Compound  Case  Functional  Remark  d_avg of the bonds involved in the stretching mode [Å]
α-cristobalite SiO2(101) with 4.9 single silanols per nm²  band of the free O-H stretch of hydrogen-bonded OH2 bonded to Mg (one mode per cell) at the reacting site before the step Mg-O-H* + Hf(NMe2)4 → Mg-O-Hf(NMe2)3* + HNMe2 (earlier: MgCp2 binds at O-H and loses Cp as CpH, then H2O replaces the grafted group's Cp with OH, releasing CpH), 1.6 nm² cell  rev-vdW-DF2  other bonds also changed, which the equation doesn't show  0.971
β-Si₃N₄(0001) with 6.0 NH₂/nm² and 6.0 NH/nm²  band of the antisymmetric C-H stretch of CH3 bonded to C (12 modes per cell) at the reacting site after the step N-H* + Mo(NtBu)2(NMe2)2 → N-Mo(NtBu)2(NMe2)* + HNMe2, A_cell = 1.5 nm²  rev-vdW-DF2  the product may have lower forms  1.102
Si(111), with one H on each top Si atom  band of the N-C stretch of CH2 bonded to C and N (mixed with the N-C stretch of CH3 bonded to N; 3 modes per cell) at the reacting site after the step Si-H* + Hf(NEtMe)4 → Si-Hf(NEtMe)3* + HNEtMe, 1.2 nm² cell  PBEsol  the product may have lower forms  1.450